{"formula": "amorphous In-Ga mixed oxide with a molar In-to-Ga ratio of 1:2", "case": "O atom (of a hydroxyl; neighbours Ga at 1.89 Å (which has 5 O), Ga at 1.94 Å (4 O); H at 0.984 Å; 0.98 Å from the defect) at an O vacancy holding two H (charge +2; as one H on metal and a hydroxyl; the missing O was bonded to 3 Ga; nearest metals Ga at 2.0 Å, Ga at 2.1 Å, Ga at 2.3 Å, Ga at 2.8 Å and Ga at 3.1 Å)", "xc": "r2SCAN ΔSCF", "remark": "a learned potential made the glass; without the cell's charged background, about 0.2 eV higher per unit of positive charge", "core-level O 1s binding-energy shift (relative to its element's mean in the defect-free film) [eV]": 1.50}